First-principles data

With a calculation of effective masses (r²SCAN on HSE06's structure, without spin-orbit coupling), we obtain for Sr2YSbO6 in Fm-3m an effective hole mass mh* along the direction of smallest mass of 2.08 m₀, a hole effective mass in the heaviest direction of 2.08 m₀, an energy separation between the highest and second-highest valence bands at the VBM k-point of 0.00 eV, a smallest r²SCAN direct gap between the first and second conduction bands near the band edge of 0.90 eV and a minimum VB1–VB2 splitting over states near the VBM of 0.00 eV.
Calculations on LiAlSe2 in I-42d with a calculation of effective masses (r²SCAN on HSE06's structure, without spin-orbit coupling) yield an effective hole mass mh* along the direction of smallest mass of 0.93 m₀, a hole effective mass in the heaviest direction of 1.30 m₀, an energy separation between the highest and second-highest valence bands at the VBM k-point of 0.18 eV, a smallest vertical gap to the next band up among states near the conduction band edge of 0.18 eV and a minimum VB1–VB2 splitting over states near the VBM of 0.11 eV.
Calculations on CuGaSi2As4 in I-42m with a calculation of effective masses (r²SCAN on HSE06's structure, without spin-orbit coupling) yield an effective hole mass mh* along the direction of smallest mass of 0.28 m₀, a hole effective mass in the heaviest direction of 0.36 m₀, an energy separation between the highest and second-highest valence bands at the VBM k-point of 0.00 eV, a smallest vertical gap to the next band up among states near the conduction band edge of 0.97 eV, a minimum VB1–VB2 splitting over states near the VBM of 0.00 eV and an energy of the lowest opposite-spin conduction state above the conduction band minimum of 0.00 eV.
Calculations on GaLi2BO4 in I-4 with a calculation of effective masses (r²SCAN on HSE06's structure, without spin-orbit coupling) yield an effective hole mass mh* along the direction of smallest mass of 2.74 m₀, a hole effective mass in the heaviest direction of 3.79 m₀, an energy separation between the highest and second-highest valence bands at the VBM k-point of 0.36 eV, a smallest vertical gap to the next band up among states near the conduction band edge of 1.88 eV and a minimum VB1–VB2 splitting over states near the VBM of 0.23 eV.
With a calculation of effective masses (r²SCAN on HSE06's structure, without spin-orbit coupling), we obtain for SnGeO4 in Cmmm an effective hole mass mh* along the direction of smallest mass of 1.33 m₀, a hole effective mass in the heaviest direction of 1.85 m₀, an energy separation between the highest and second-highest valence bands at the VBM k-point of 0.79 eV, a smallest r²SCAN direct gap between the first and second conduction bands near the band edge of 4.54 eV and a minimum VB1–VB2 splitting over states near the VBM of 0.62 eV.
Calculations on BaSrBiTaO6 in P21 with r²SCAN yield an effective hole mass mh* along the direction of smallest mass of 0.67 m₀, a hole effective mass in the heaviest direction of 1.31 m₀, a hole density-of-states effective mass of 1.78 m₀, an energy separation between the highest and second-highest valence bands at the VBM k-point of 0.00 eV, a minimum VB1–VB2 splitting over states near the VBM of 0.00 eV and an abs(Ev↑ − Ev↓) of 0.00 eV.
Calculations on Ta2PbO6 in P-31m with a calculation of effective masses (r²SCAN on HSE06's structure, without spin-orbit coupling) yield an effective hole mass mh* along the direction of smallest mass of 0.58 m₀, a hole effective mass in the heaviest direction of 0.75 m₀, an energy separation between the highest and second-highest valence bands at the VBM k-point of 1.62 eV, a smallest vertical gap to the next band up among states near the conduction band edge of 0.08 eV and a minimum VB1–VB2 splitting over states near the VBM of 1.52 eV.
With a calculation of effective masses (r²SCAN on HSE06's structure, without spin-orbit coupling), we obtain for NaInS2 in R-3m an effective hole mass mh* along the direction of smallest mass of 0.67 m₀, a hole effective mass in the heaviest direction of 6.08 m₀, an energy separation between the highest and second-highest valence bands at the VBM k-point of 0.65 eV, a smallest r²SCAN direct gap between the first and second conduction bands near the band edge of 2.50 eV and a minimum VB1–VB2 splitting over states near the VBM of 0.00 eV.
With a calculation of effective masses (r²SCAN on HSE06's structure, without spin-orbit coupling), we obtain for cristobalite-type BAsO4 an effective hole mass mh* along the direction of smallest mass of 2.59 m₀, a hole effective mass in the heaviest direction of 3.56 m₀, an energy separation between the highest and second-highest valence bands at the VBM k-point of 0.30 eV, a smallest r²SCAN direct gap between the first and second conduction bands near the band edge of 3.00 eV and a minimum VB1–VB2 splitting over states near the VBM of 0.00 eV.
With r²SCAN, we obtain for CdBaTe2 in Pnma an effective hole mass mh* along the direction of smallest mass of 0.27 m₀, a hole effective mass in the heaviest direction of 3.08 m₀, a hole density-of-states effective mass of 1.38 m₀, an energy separation between the highest and second-highest valence bands at the VBM k-point of 0.25 eV, a minimum VB1–VB2 splitting over states near the VBM of 0.00 eV and an abs(Ev↑ − Ev↓) of 0.00 eV.
With a calculation of effective masses (r²SCAN on HSE06's structure, without spin-orbit coupling), we obtain for SnGeO3 in R-3 an effective hole mass mh* along the direction of smallest mass of 0.34 m₀, a hole effective mass in the heaviest direction of 1.23 m₀, an energy separation between the highest and second-highest valence bands at the VBM k-point of 2.02 eV, a smallest vertical gap to the next band up among states near the conduction band edge of 0.51 eV and a minimum VB1–VB2 splitting over states near the VBM of 1.82 eV.
Calculations on Sb3AsO2S4 in P21 with r²SCAN+D4 yield an effective hole mass mh* along the direction of smallest mass of 0.61 m₀, a hole effective mass in the heaviest direction of 4.97 m₀, an energy separation between the highest and second-highest valence bands at the VBM k-point of 0.09 eV, an average in-plane hole effective mass of 0.77 m₀, an energy of the lowest opposite-spin conduction state above the conduction band minimum of 0.00 eV and an abs(Ev↑ − Ev↓) of 0.00 eV.
Calculations on Cd5Si5Sb2As8 in I-4 with r²SCAN yield an effective hole mass mh* along the direction of smallest mass of 0.20 m₀, a hole effective mass in the heaviest direction of 0.46 m₀, a hole density-of-states effective mass of 0.35 m₀, an energy separation between the highest and second-highest valence bands at the VBM k-point of 0.22 eV, a minimum VB1–VB2 splitting over states near the VBM of 0.15 eV and an abs(Ev↑ − Ev↓) of 0.00 eV.
With a calculation of effective masses (r²SCAN on HSE06's structure, without spin-orbit coupling), we obtain for SrLi2GeO4 in I-42m an effective hole mass mh* along the direction of smallest mass of 3.58 m₀, a hole effective mass in the heaviest direction of 3.60 m₀, an energy separation between the highest and second-highest valence bands at the VBM k-point of 0.21 eV, a smallest vertical gap to the next band up among states near the conduction band edge of 1.88 eV and a minimum VB1–VB2 splitting over states near the VBM of 0.10 eV.
With a calculation of effective masses (r²SCAN on HSE06's structure, without spin-orbit coupling), we obtain for SnIn2CaO6 in R3 an effective hole mass mh* along the direction of smallest mass of 2.72 m₀, a hole effective mass in the heaviest direction of 4.42 m₀, an energy separation between the highest and second-highest valence bands at the VBM k-point of 0.23 eV, a smallest r²SCAN direct gap between the first and second conduction bands near the band edge of 3.95 eV and a minimum VB1–VB2 splitting over states near the VBM of 0.04 eV.
Calculations on TiGeO3 in R-3 with r²SCAN yield an effective hole mass mh* along the direction of smallest mass of 0.54 m₀, a hole effective mass in the heaviest direction of 0.88 m₀, an energy separation between the highest and second-highest valence bands at the VBM k-point of 2.25 eV, a smallest vertical gap to the next band up among states near the conduction band edge of 0.09 eV and a minimum VB1–VB2 splitting over states near the VBM of 1.95 eV.